Simulation summary

When N_O (3-fold site) in monoclinic LiH3O2 [C2/m, monoclinic] (1 of 16 replaced) is calculated with rVV10, the net magnetic moment of the simulation cell (spin only) is 1 μB and the largest atomic spin magnetic moment is 0.151 μB.
When neutral Li_i in trigonal Ba3Mn2WO9 [P-3m1, trigonal] (supercell of 30 atoms) is calculated with PBEsol (remark: doubtful: the moment doesn't fit the electron count, so bands are partly filled on this k-mesh), the net magnetic moment of the simulation cell (spin only) is 15.27 μB and the largest atomic spin magnetic moment is 3.402 μB.
When Fe_Co (next to 9 Co and 3 Ni) in rhombohedral Co3PdNi [R3m, rhombohedral] (x_Fe = 8.33%) is calculated with PBEsol (remark: doubtful: differences from other cells or methods may come from unequal k-meshes, smearings or other settings), the net magnetic moment of the simulation cell (spin only) is 25.01 μB.
When Rh_Sn in Ruddlesden-Popper Ba2SnO4 (1 of 5 replaced) is calculated with r2SCAN+D3(BJ)-ATM, the net magnetic moment of the simulation cell (spin only) is 1 μB and the largest atomic spin magnetic moment is 0.542 μB.
When Cu_Zn (site 1 of 4) in trigonal Mg3HgZn4Te8 [P3m1, trigonal] (1 of 12 replaced) is calculated with PBEsol (remark: doubtful), the net magnetic moment of the simulation cell (spin only) is 0.331 μB and the largest atomic spin magnetic moment is 0.069 μB.
We ran mTASK on Co_Mg in orthorhombic MgSiN2 [Pna2_1, orthorhombic] (1 of 8 replaced) and found that its net magnetic moment of the simulation cell (spin only) is 2.998 μB and its largest atomic spin magnetic moment is 2.643 μB.
When Ga_Sn in rhombohedral CaBi2SnO6 [R3, rhombohedral] (1 of 4 replaced) is calculated with PBEsol, the net magnetic moment of the simulation cell (spin only) is 1 μB and the largest atomic spin magnetic moment is 0.054 μB.
When neutral Li_i in monoclinic Cu2Ti3O8 [C2/m, monoclinic] (supercell of 26 atoms) is calculated with r2SCAN+D3(BJ) (remark: not the ground state), the net magnetic moment of the simulation cell (spin only) is 3 μB and the largest atomic spin magnetic moment is 0.548 μB.
When Ag_Al in delafossite CuAlO2 [R-3m, rhombohedral] (1 of 16 replaced) is calculated with PBEsol, the net magnetic moment of the simulation cell (spin only) is 2 μB and the largest atomic spin magnetic moment is 0.560 μB.
When Cl_O (next to 3 Lu) in hexagonal Y2LuScO6 [P-6m2, hexagonal] (1 of 18 replaced) is calculated with r2SCAN+rVV10 (remark: doubtful), the net magnetic moment of the simulation cell (spin only) is 0.458 μB and the largest atomic spin magnetic moment is 0.019 μB.
We ran r2SCAN+rVV10 on W_Si in BC8 Si (1 of 64 replaced) (remark: doubtful: the moment doesn't fit the electron count, so bands are partly filled on this k-mesh) and found that its net magnetic moment of the simulation cell (spin only) is 1.762 μB and its largest atomic spin magnetic moment is 1.023 μB.
We ran vdW-DF-cx on Ru_In in InGaO3 II (1 of 6 replaced) and found that its net magnetic moment of the simulation cell (spin only) is 1.062 μB and its largest atomic spin magnetic moment is 0.860 μB.
When Te_Br in monoclinic ScBi2S4Br [C2/m, monoclinic] (1 of 6 replaced) is calculated with PBEsol (remark: doubtful: it relaxed to a cell whose proportions differ from the given one's by over 8%), the net magnetic moment of the simulation cell (spin only) is 1 μB and the largest atomic spin magnetic moment is 0.524 μB.
We ran r²SCAN on Sn_Sb (site 1 of 3) in orthorhombic Ca2TiPd3Sb4 [C222, orthorhombic] (1 of 12 replaced) (remark: doubtful) and found that its net magnetic moment of the simulation cell (spin only) is 1.445 μB.
We ran r²SCAN on N_O (next to 2 Ni) in cubic Y2Ni2O7 [Fd-3m, cubic] (1 of 28 replaced) and found that its net magnetic moment of the simulation cell (spin only) is 1 μB and its largest atomic spin magnetic moment is 0.759 μB.
When W_Ag in chalcopyrite AgAlTe2 (1 of 8 replaced) is calculated with AM05 (remark: doubtful: a missing or small moment may come from starting with too little spin, or none), the net magnetic moment of the simulation cell (spin only) is 0.976 μB and the largest atomic spin magnetic moment is 0.544 μB.
When Fe substituting for Ni in NiF2 [Cmmm] (1 in 8) is calculated with PBEsol+U, the net magnetic moment of the simulation cell (spin only) is 2 μB and the largest atomic spin magnetic moment is 3.687 μB.
When Sn substituting for In (site 2 of 3) in In3GaSe4 [R3m] (1 in 12) is calculated with rVV10 (remark: doubtful: the moment doesn't fit the electron count, so bands are partly filled on this k-mesh), the net magnetic moment of the simulation cell (spin only) is 0.556 μB and the largest atomic spin magnetic moment is 0.068 μB.
We ran r²SCAN on Se substituting for O (next to 4 Gd) in Gd2Sn2O7 [Fd-3m] (1 in 28) and found that its net magnetic moment of the simulation cell (spin only) is 56 μB and its largest atomic spin magnetic moment is 6.917 μB.
We ran BEEF-vdW on Zr_W in monoclinic ZnWO4 (1 of 8 replaced) and found that its net magnetic moment of the simulation cell (spin only) is 1.999 μB and its largest atomic spin magnetic moment is 0.268 μB.
We ran r²SCAN on neutral Sb_Cu in cubic Gd3Cu3Sb4 [I-43d, cubic] (supercell of 40 atoms) (remark: doubtful) and found that its net magnetic moment of the simulation cell (spin only) is 85.6 μB and its largest atomic spin magnetic moment is 7.112 μB.
When neutral V_Ti (site 3 of 3) in rhombohedral LiTi3O6 [R3, rhombohedral] (supercell of 40 atoms) is calculated with r²SCAN, the net magnetic moment of the simulation cell (spin only) is 0.000 μB and the largest atomic spin magnetic moment is 0.000 μB.
We ran PBEsol on Sn_Sb (10-fold site) in orthorhombic RbKAuSb [Amm2, orthorhombic] (1 of 8 replaced) and found that its net magnetic moment of the simulation cell (spin only) is 1 μB and its largest atomic spin magnetic moment is 0.147 μB.
When Mg substituting for Ge in half-Heusler TiPtGe [F-43m] (1 in 8) is calculated with PBEsol (remark: doubtful: the moment doesn't fit the electron count, so bands are partly filled on this k-mesh), the net magnetic moment of the simulation cell (spin only) is 1.785 μB and the largest atomic spin magnetic moment is 0.441 μB.